Within LAK on r2SCAN geometries, an In atom (bonded to 5 O at 2.08 to 2.22 Å) in amorphous In-Zn-O with In:Zn = 2:1 (non-defective cell, melt-quench realization 5) (remark: such values missed their lab check, which had only other elements; a learned potential made the glass) is found to have a ¹¹⁵In nuclear quadrupole coupling constant (C_Q) of 122 MHz.

An In atom (bonded to 5 O at 2.04 to 2.45 Å) in amorphous In-Ga-O with In:Ga = 2:1 (non-defective cell, melt-quench realization 6) was studied in LAK on r2SCAN geometries (remark: such values missed their lab check, which had only other elements; a learned potential made the glass), where its ¹¹⁵In nuclear quadrupole coupling constant (C_Q) equals 208 MHz.

An In atom (bonded to 5 O at 2.02 to 2.22 Å) in amorphous In-Zn oxide (In:Zn = 5:1) (defect-free, quenched sample 7) was studied in r2SCAN with semicore states (remark: such values missed their lab check, which had only other elements; a learned potential made the glass), where its ¹¹⁵In nuclear quadrupole coupling constant (C_Q) equals 270 MHz.